formula & method & remark & solute-vacancy binding energy [eV] & solute's relaxation volume [Å³] & attempt frequency [THz] & log10 of the solute's D in cm²/s \\
\hline
isolated Bi atom in bulk Ag subjected to +0.4 GPa at 350 °C & VASP (PBE) & positive pressure is hydrostatic tension & 0.277 & 13.3 & 1.73 & -11.34 \\